Simulation summary

1. ordered Mg₀.₂Cd₀.₈S (R3m), under biaxial strain of -3.6% in the (11-20) plane, other dimensions fixed: PBE0 calculated minimum direct energy gap 3.152 eV, E_strained − E_unstrained 29.04 meV/atom, average in-plane normal stress (+ tensile, − compressive) -5.547 GPa
2. zinc blende Si₀.₅Ge₀.₅ (F-43m), uniaxially strained by +3.6% along [001]: GFN1-xTB (tight binding) average volume per atom 23 A^3/atom